Task: estimate the r2SCAN shifted to the HSE06 gap result for monoclinic Ni3VMg2Sb3 (Cc, no. 9).
Answer: refractive index at 589 nm at 30° to the c axis 4.34, nb(589 nm) 4.49 and principal refractive index at 589 nm (11° from a) 4.63

Task: estimate the r2SCAN shifted to the HSE06 gap result for monoclinic BiBaO3 (C2/m, no. 12).
Answer: refractive index at 589 nm at 11° to the c axis 1.80, refractive index at 589 nm nearly normal to the ac plane 1.98 and principal refractive index at 589 nm (25° from a) 1.88

Q: What does r2SCAN shifted to the HSE06 gap give for Li3LaP2 (P-3m1)?
A: The ordinary refractive index at 589 nm is 3.66 and the refractive index at 589 nm for light polarized along c is 3.52.

Q: What does r2SCAN shifted to the HSE06 gap give for orthorhombic ZnCuRbS2 (Cmme, no. 67)?
A: The refractive index for 589 nm light polarised parallel to the a-axis is 2.27, the nb(589 nm) is 2.13 and the refractive index at 589 nm for light polarized along c is 2.25.

Q: What does r2SCAN shifted to the HSE06 gap+SOC give for monoclinic Y2LiNaTe4 (P2/m, no. 10)?
A: The index of refraction at 589 nm for light polarized perpendicular to the ab-plane is 2.85, the nb(589 nm) is 3.15 and the refractive index for 589 nm light polarised parallel to the a-axis is 3.15.

Task: estimate the r2SCAN+U shifted to the HSE06 gap result for rhombohedral Cr3CoLi3O8 (R-3m, no. 166).
Answer: ordinary refractive index at 589 nm 2.55 and refractive index at 589 nm for light polarized along c 2.15

Task: estimate the r2SCAN+U shifted to the HSE06 gap result for orthorhombic MnCu2Cl4 (Cmmm, no. 65).
Answer: refractive index for 589 nm light polarised parallel to the a-axis 1.97, nb(589 nm) 2.01 and refractive index at 589 nm for light polarized along c 2.00

Q: What does r2SCAN shifted to the HSE06 gap give for tetragonal WOsLiO6 (P42nm, no. 102)?
A: The ordinary refractive index at 589 nm is 4.23 and the refractive index at 589 nm for light polarized along c is 4.18.

Q: What does r2SCAN shifted to the HSE06 gap give for orthorhombic AgSr3F7 (Cmcm, no. 63)?
A: The refractive index for 589 nm light polarised parallel to the a-axis is 1.52, the nb(589 nm) is 1.51 and the refractive index at 589 nm for light polarized along c is 1.51.

Task: estimate the r2SCAN shifted to the HSE06 gap result for Bi3TiTaO9 (P21).
Answer: refractive index (589 nm, nearly ⊥ ab plane) 2.38, nb(589 nm) 2.39 and principal refractive index at 589 nm (9° from a) 2.43

Task: estimate the r2SCAN+rVV10 shifted to the HSE06 gap result for orthorhombic AlGaP2S8 (P222, no. 16).
Answer: refractive index for 589 nm light polarised parallel to the a-axis 2.18, nb(589 nm) 2.22 and refractive index at 589 nm for light polarized along c 2.08

Task: estimate the r2SCAN shifted to the HSE06 gap+SOC result for monoclinic InBiNa2Te4 (P2/m, no. 10).
Answer: nb(589 nm) 3.55, refractive index (589 nm, nearly ⊥ bc plane) 3.46 and refractive index at 589 nm at 5° to the c axis 3.73

Task: estimate the r2SCAN shifted to the HSE06 gap result for orthorhombic Cu3Er2CsSe5 (Cmcm, no. 63).
Answer: refractive index for 589 nm light polarised parallel to the a-axis 2.96, nb(589 nm) 2.98 and refractive index at 589 nm for light polarized along c 3.14

Task: estimate the r2SCAN+rVV10 shifted to the HSE06 gap result for triclinic C15H14N4O (P-1, no. 2).
Answer: principal refractive index at 589 nm (46° from b) 1.69, refractive index at 589 nm at 32° to the c axis 1.79 and principal refractive index at 589 nm (43° from a) 1.96

Task: estimate the r2SCAN shifted to the HSE06 gap result for monoclinic TmNa2SbS4 (P2/m, no. 10).
Answer: refractive index (589 nm, nearly ⊥ ab plane) 2.66, nb(589 nm) 3.02 and principal refractive index at 589 nm (5° from a) 3.08

Task: estimate the r2SCAN shifted to the HSE06 gap result for LiCa2FeN2 (P42/mnm).
Answer: ordinary refractive index at 589 nm 3.44 and refractive index at 589 nm for light polarized along c 3.05